Within ωB97M-V/SMD//B3LYP-D4, the first intermediate in the aqueous cleavage of the B-O bond of B(OH)2-OSi(OH)3 (a cluster model of borosilicate glass) by NH2OH (by its O) (3 further explicit waters, etchant at 1 mol/L, associative path; at this point: adduct) is found to have a B-O Wiberg bond order (bond to the leaving group) of 0.80, an intrinsic atomic orbital charge on the central B of 0.87 e and an intrinsic atomic orbital charge on the leaving O of -0.90 e. An O atom (neighbours Ga at 1.93 Å (which has 5 O), In at 2.04 Å (5 O), In at 2.05 Å (5 O); 2.11 Å from the defect) at an O vacancy (charge +1; the missing O was bonded to 3 In; nearest metals In at 2.0 Å, In at 2.1 Å, In at 2.5 Å, Ga at 3.4 Å and In at 3.4 Å) in amorphous indium gallium oxide with an atomic In:Ga ratio of 1:1 was studied in LAK on r2SCAN geometries (remark: not checked against measurements; a learned potential made the glass; this form is never the stable one in HSE06), where its isotropic ¹⁷O hyperfine coupling equals -42.4 MHz, its principal ¹⁷O hyperfine value (smallest in size) equals -34.1 MHz, its principal ¹⁷O hyperfine value (middle in size) equals -34.4 MHz and its principal ¹⁷O hyperfine value (largest in size) equals -58.7 MHz. Within DD-r2SCAN, the S(O) defect in cubic In2O3 (total magnetization (μB): 0 for q = +6, 1 for q = +5) (remark: it has rearranged away from the named sites; the same atoms are lower as another defect; one charge is never the lowest (negative U); an unsure charge correction) is found to have a transition level above valence band (+6/+5) of 1.91 eV and a transition level below conduction band (+6/+5) of 1.61 eV. the perovskite phase of SrHfO3 (Pnma symmetry, no applied stress) was studied in r2SCAN+rVV10 (remark: not checked against measurements), where its mean bond length of Sr equals 2.687 Å, its effective coordination number of Sr equals 8.2, its mean bond length of Hf equals 2.078 Å and its effective coordination number of Hf equals 6. Within ωB97M-V//ωB97X-D3(BJ), the gas-phase dissociative ionization e⁻ + Ti(NH2)(NMe2)2 → Ti(NH2)(NMe2) + NMe2⁺ + 2 e⁻ (remark: not checked against measurements; a structure keeps a stray imaginary mode; a ground state's spin is unsure; the ion is taken intact, though it has a lower isomer) is found to have a thermochemical threshold energy at 0 K of 12.36 eV. The reaction [C8H17S]* + MoCl5 → Cl* + [C8H17S]MoCl4* at a full inhibitor layer of 1-octanethiol (bound by OctSH → C8H17S* + ½ H2; 5.9 per nm²) on clean (110) facet of Mo (1.54 nm² slab cell, gas phase at 10 Pa) was studied in transition-state theory on r2SCAN+rVV10 (remark: not checked against measurements; from a constrained structure, not a true saddle; the adsorbed precursor is ionized, so this holds only at about one per cell; the top may be a constrained point on the way into the layer; with estimated vibrations), where its log10 of the net rate per site in s⁻¹, ignoring competing reactions (250 °C) equals -15.1, its log10 of the net rate per site in s⁻¹, ignoring competing reactions (400 °C) equals -11.9 and its log10 of the net rate per site in s⁻¹, ignoring competing reactions (550 °C) equals -9.8. AlH(CH3)F* dissociation into AlHF* and CH3* on the Al/Rh-terminated RhAl(110) surface was studied in rev-vdW-DF2, where its Al-C distance in the transition state (breaking bond) equals 2.62 Å, its magnitude of the transition state's imaginary frequency (rigid slab) equals 166 cm-1, its net Bader charge on the adsorbate in the transition state equals 0.18 e and its zero-point correction to the forward barrier equals -0.04 eV. SiGe (F-43m) with Sb on 3.12% of the Ge sites (7.3×10²⁰ cm⁻³) (ordered alloy, periodic array of neutral dopants, at the undoped r2SCAN lattice, no spin-orbit coupling) was studied in DFT (r2SCAN) (remark: not checked against measurements), where its dopant scattering potential for electrons (rms matrix element times cell volume, between states 0.57 Å⁻¹ apart and 0.04 eV from the band edge) equals 4 eV Å³. Within scalar-relativistic Hartree-Fock, a pair of neutral Br and Rh atoms in vacuum (lowest-energy state found, with respect to the isolated atoms) (remark: not checked against measurements) is found to have an interaction energy (1.5 Å apart) of 18.71 eV, an interaction energy (1.6 Å apart) of 11.66 eV, an interaction energy (1.8 Å apart) of 3.849 eV, an interaction energy (2 Å apart) of 0.184 eV and an interaction energy (2.2 Å apart) of -1.499 eV. Slip along [001] on the (110) plane of TiO2 [P42/mnm, #136] (interplanar spacing 0.71 Å at the slip plane) was studied in HSE06 on r2SCAN geometries (remark: not checked against measurements), where its unstable stacking fault energy (also relaxed sideways) equals 1116 mJ/m². Within HSE06 on r2SCAN geometries, an O atom (bonded to 2 Ga and 1 Zn; 3.53 Å from the defect) at interstitial H (charge +1; as a hydroxyl; nearest metals Zn at 2.7 Å, Zn at 2.7 Å, Zn at 2.7 Å, Zn at 3.5 Å and In at 3.8 Å) in amorphous InGaZnO4 of low density (5.24 g/cm³) (remark: such values missed their lab check; a learned potential made the glass) is found to have a quadrupole coupling C_Q of ¹⁷O of 6.14 MHz. the elementary step Ir(CH2CHCH2)2* + * → Ir(CH2CHCH2)* + CH2CHCH2* on Ir(211) was studied in RPBE//rev-vdW-DF2 (remark: this method puts whole depositions too far uphill), where its reaction energy (each species adsorbed separately) equals -0.97 eV.